First-principles data

Ti-W compound TiW<sub>7</sub> (P4/mmm, No. 123), (112) surface plane
functional: r2SCAN meta-GGA
surface energy: 3.40 J/m2

monoclinic CsYP₄O₁₂ (C2/c)
functional: r2SCAN+rVV10
magnetic moment: 0.00 μB/atom

AlPSe<sub>2</sub>S<sub>2</sub> (P222, No. 16)
functional: r2SCAN+rVV10
calculated band gap: 1.81 eV

lithium strontium niobium oxide (Li<sub>2</sub>Sr<sub>3</sub>Nb<sub>4</sub>O<sub>13</sub>) (I4/mmm, No. 139)
functional: r2SCAN meta-GGA
bulk modulus: 133 GPa

orthorhombic strontium tin oxide (Pnma, No. 62)
functional: DD-r2SCANH with spin-orbit coupling
calculated band gap: 4.73 eV
measured: optical gap 4.06 eV (perovskite)

Ti2C (Fd-3m)
functional: r2SCAN meta-GGA
spin polarisation of the current, negative for the minority spin: 0.00 %
lowest plasma frequency of any direction: 2.64 eV
highest plasma frequency of any direction: 2.64 eV
resistivity times mean free path: 24.7 10⁻¹⁶ Ω m²
resistivity times mean free path, along the best axis: 24.7 10⁻¹⁶ Ω m²
resistivity times mean free path, along the worst axis: 24.7 10⁻¹⁶ Ω m²

Ta-Mo compound Ta<sub>6</sub>Mo (C2/m, No. 12), (20-3) surface plane
functional: r2SCAN meta-GGA
work function: 4.83 eV

W2Si (Fddd), (011) surface
functional: r2SCAN+rVV10
work function: 4.38 eV